Simulation summary

Within RPBE, a (110)-oriented monoclinic Pd9Te4 surface (space group P2_1/c, #14) is found to have an adsorption energy of OOH by RPBE of 4.45 eV.